First-principles data

| formula | symmetry | case | method | lowest optical phonon at the zone centre (negative if imaginary) [cm⁻¹] |
|---|---|---|---|---|
| TaSi2C3 | P3m1, No. 156 | - | r²SCAN | 97.90 |
| SrTe | P63/mmc, No. 194 | under 1.5 GPa | r²SCAN | 85.19 |